Computed values

With r²SCAN, we obtain for the (1 1 0) facet of zircon-type CrGdO4 (d_slab = 7.6 Å) (remark: doubtful: it includes the strain energy of another functional's geometry) a surface energy of 0.74 J m-2.